Computed values

Crystal & Case & Functional & Theoretical band gap [eV] \\
\hline
barium monosulfide (BaS) & (110) thin film, about 11 Å thick & GLLB-SC & 3.96 \\